Crystal, Symmetry, Functional, Volume [Å³/atom]
Cd4STe3, P-43m, Stillinger-Weber (force field), 31.5
Ba2HgIn, Immm, GGA-PBEsol, 35.4
Ba4AsP, P4/mmm, GGA-PBEsol, 37.0
ScTi7As8, Cm, GGA-PBEsol, 17.2